First-principles data

Ag2HgGeS4 [I-42m], -3% biaxial strain in the (001) plane, other dimensions held by PBEsol -> energy relative to the unstrained cell 18.71 meV/atom, mean in-plane stress, positive in tension -4.774 GPa
Mg2SO [Cmmm, orthorhombic], under +1.8% shear between [010] and [100] by OFR2 -> energy relative to the unstrained cell 0.201 meV/atom, shear stress 0.236 GPa
K2AgIrCl6 [P-3m1], +1% uniaxial strain along [1-100] by Hartree-Fock -> energy relative to the unstrained cell 0.078 meV/atom, uniaxial stress, positive in tension 0.089 GPa
Lu2CrO6 [I-42m, tetragonal], under +3% shear between [110] and [001] by PBEsol -> energy relative to the unstrained cell 0.892 meV/atom, shear stress 0.747 GPa
2H-molybdenum ditelluride [P63/mmc, hexagonal], +1% strain along the [11-20] axis, no transverse cell relaxation by rev-vdW-DF2 -> energy relative to the unstrained cell 0.886 meV/atom, uniaxial stress, positive in tension 1.179 GPa
TaIrSi [F-43m, cubic], biaxial ε_∥ = -0.75%, (001) plane by PET-MAD-S 1.6 (machine-learned potential) -> energy relative to the unstrained cell 1.876 meV/atom, mean in-plane stress, positive in tension -2.224 GPa
LiAgGa2Te4 [I-4], +3.6% uniaxial strain along [110], other dimensions held by PBEsol -> energy relative to the unstrained cell 6.878 meV/atom, uniaxial stress, positive in tension 2.020 GPa
PtSe [R3m, rhombohedral], biaxial ε_∥ = +2%, (0001) plane by PET-OMAD-S (machine-learned potential) -> energy relative to the unstrained cell 5.954 meV/atom, mean in-plane stress, positive in tension 2.459 GPa
Y2ScInN4 [Pmm2], -3.6% uniaxial strain along [001], other dimensions held by MACE-MPA-0+D3(BJ) (machine-learned potential) -> energy relative to the unstrained cell 19.55 meV/atom, uniaxial stress, positive in tension -13.38 GPa
SrSn4Se5 [Immm, orthorhombic], -1% uniaxial strain parallel to [010] by PET-OMAD-S (machine-learned potential) -> energy relative to the unstrained cell 1.091 meV/atom, uniaxial stress, positive in tension -1.309 GPa
Cs2GeP2 [Ibam, orthorhombic], biaxial ε_∥ = -1.2%, (100) plane by r2SCAN -> energy relative to the unstrained cell 1.766 meV/atom, mean in-plane stress, positive in tension -0.687 GPa
Mg2Zn2SeTe3 [P-4m2, tetragonal], under +1.5% shear between [100] and [001] by PBEsol -> energy relative to the unstrained cell 0.383 meV/atom, shear stress 0.284 GPa